Simulation summary

formula; symmetry; functional; ΔEf [eV/atom]; experimental value
Cu4Te3; R-3m; rev-vdW-DF2; 0.01; -
Na2NiHfO4; P2/c; r²SCAN+U; -2.48; -
Rb2MgMnF6; Fm-3m; r²SCAN+U; -3.30; -
ZnWN2; P63mc; HSE06 hybrid DFT; -0.32; -
Mg4SnAs2Se3; I-4m2; r2SCAN meta-GGA; -1.04; -
BaBi3O4SeCl; P4/nmm; r2SCAN meta-GGA; -1.63; -
K8Al2O7; Pa-3; r2SCAN meta-GGA; -1.95; -
MoZn3Ga3; R-3m; r2SCAN meta-GGA; -0.08; -
In2BiTe; P4/mmm; r²SCAN+rVV10; -0.21; -
lithiated spinel LiTiO2; -; r2SCAN meta-GGA; -2.83; -
Zr8N7; C2/m; r2SCAN meta-GGA; -1.84; -
Sc4NiB6; Cmmm; r2SCAN meta-GGA; -0.77; -
Cu5NiGa2S8; P-42m; r2SCAN meta-GGA; -0.51; -
AlSi7C8; F-43m; r2SCAN meta-GGA; -0.18; -
P2S3; P2/c; r²SCAN+rVV10; -0.18; P2S3 (phase not stated): formation enthalpy = -19.2 kcal/mol (relative to white phosphorus)
PaNiSn; F-43m; r2SCAN meta-GGA; -0.47; -
La2MgZrS6; P21/c; r²SCAN+rVV10; -2.18; -
Ge2AsSe2; R3m; r²SCAN+rVV10; -0.14; -
Ca2YCu2Si2S; R-3m; r2SCAN meta-GGA; -1.06; -
Zn3ZrSb8O17; P1; r²SCAN+rVV10; -1.69; -
Lu4Cu3ZnSn4; P-43m; r2SCAN meta-GGA; -0.57; -
Ge9Si; Cmcm; r2SCAN meta-GGA; 0.04; -
PbMnO3; P63/mmc; r²SCAN+U; -1.61; -
BaBe2As2; P-3m1; r2SCAN meta-GGA; -0.67; -